{"compound": "CaPdPb", "space_group": "P6̄2m", "system": "(112̄0) slab, terminated by Pb over 2 Ca and, on the other side, terminated by 2 Pb over 3 Pd", "method": "r²SCAN", "mean surface energy [J/m²]": 0.93, "mean tensile surface stress averaged over directions [N/m]": 0.4}
{"compound": "chalcopyrite BeGeP₂", "system": "(101) slab, terminated by P over Be and, on the other side, terminated by Be over P", "method": "r²SCAN", "mean surface energy [J/m²]": 1.45, "mean tensile surface stress averaged over directions [N/m]": 1.7}
{"compound": "Sc8Ru2Ga", "space_group": "Imm2", "system": "(011) surface, ending in ScRu over Sc and, on the other side, ending in Sc over Ga", "method": "r²SCAN", "mean surface energy [J/m²]": 1.43, "mean tensile surface stress averaged over directions [N/m]": 1.1}
{"compound": "Ta₃Zn₂N", "space_group": "P4₁32", "system": "(111) slab, terminated by 3 Ta over 3 Zn and, on the other side, terminated by Ta₃N₃ over 3 Ta", "method": "r²SCAN", "mean surface energy [J/m²]": 2.64, "mean tensile surface stress averaged over directions [N/m]": 1.8}
{"compound": "ordered Zr₀.₇₅Ti₀.₂₅Zn₂", "space_group": "R3m", "system": "(0001) slab, terminated by 3 Zn over Zr, Zn and Zr and, on the other side, terminated by Zr over Zn", "method": "r²SCAN", "mean surface energy [J/m²]": 1.69, "mean tensile surface stress averaged over directions [N/m]": 1.6}
{"compound": "famatinite-type Cu₃AsSe₄", "system": "(110) slab, terminated by Cu₂Se₂ over CuAsSe₂ and, on the other side, terminated by CuAsSe₂ over Cu₂Se₂", "method": "r²SCAN", "mean surface energy [J/m²]": 0.31, "mean tensile surface stress averaged over directions [N/m]": 0.7}
{"compound": "Fe₃Co", "space_group": "I4/mmm", "system": "(101) slab, terminated by Fe over Fe, Fe, Fe and Co and, on the other side, terminated by Fe over Co, Fe and Co", "method": "r²SCAN", "mean surface energy [J/m²]": 2.82, "mean tensile surface stress averaged over directions [N/m]": 1.8}
{"compound": "SrPd2Al9", "space_group": "I41/amd", "system": "(110) surface, ending in SrAl over 2 Al and, on the other side, ending in 2 Al over 2 Al and 2 Pd", "method": "r²SCAN", "mean surface energy [J/m²]": 1.02, "mean tensile surface stress averaged over directions [N/m]": 1.9}
{"compound": "LaNiRuB2", "space_group": "I-4m2", "system": "(101) surface, ending in B over Ru and, on the other side, ending in B over Ni", "method": "r²SCAN", "mean surface energy [J/m²]": 2.05, "mean tensile surface stress averaged over directions [N/m]": 0.8}
{"compound": "YAu₃Si₂", "space_group": "C2/m", "system": "(100) slab, terminated by Au over Si and, on the other side, terminated by Au over Y", "method": "r²SCAN", "mean surface energy [J/m²]": 1.06, "mean tensile surface stress averaged over directions [N/m]": 1.6}
{"compound": "SrTi(PO₄)₂", "space_group": "C2/c", "system": "(201̄) slab, terminated by half a layer of SrO₂ over 2 O", "method": "r²SCAN", "mean surface energy [J/m²]": 0.77, "filled surface states above valence top [eV]": 1.13, "mean tensile surface stress averaged over directions [N/m]": 0.6}
{"compound": "Mg3Pd4In", "space_group": "I4/mmm", "system": "(101) surface, ending in Pd over Mg, Pd and In and, on the other side, ending in Mg over Pd, Mg, Pd and In", "method": "r²SCAN", "mean surface energy [J/m²]": 1.31, "mean tensile surface stress averaged over directions [N/m]": 1.2}
{"compound": "Nb2S3", "space_group": "P21/m", "system": "(10-2) surface, ending in S over Nb (out of NbS) and S and, on the other side, ending in S (out of NbS) over Nb, S, Nb, NbS and S", "method": "r²SCAN", "mean surface energy [J/m²]": 0.70, "mean tensile surface stress averaged over directions [N/m]": 0.4}
{"compound": "B2 ZrPd", "space_group": "Pm-3m", "system": "(111) surface, ending in Pd over Zr and, on the other side, ending in Zr over Pd", "method": "r²SCAN", "mean surface energy [J/m²]": 1.60, "mean tensile surface stress averaged over directions [N/m]": 2.1}
{"compound": "BaSrMg2", "space_group": "Fm-3m", "system": "(100) surface, ending in 2 Mg over BaSr and, on the other side, ending in BaSr over 2 Mg", "method": "r²SCAN", "mean surface energy [J/m²]": 0.58, "mean tensile surface stress averaged over directions [N/m]": 0.4}
{"compound": "Mg₃Mo₂Al₁₈", "space_group": "Fd3̄m", "system": "(100) slab, terminated by Mg (out of MgAl₄) over 4 Al and, on the other side, terminated by 2 Al over 4 Al (out of MgAl₄) and 2 Al", "method": "r²SCAN", "mean surface energy [J/m²]": 1.17, "mean tensile surface stress averaged over directions [N/m]": 2.4}